First-principles data

* Hf2CaBaO6 (space group Fm-3m, #225): HSE06 formation energy -3.4 eV/atom
* CaZnSi (space group P-6m2): HSE06 formation energy -0.4 eV/atom
* CrV2C2 (space group Cmc21, #36): TPSS (remark: doubtful: it includes the strain energy of another functional's geometry) formation energy -0.4 eV/atom
* NiLuLiSi (space group F-43m, #216): LAK formation energy -0.5 eV/atom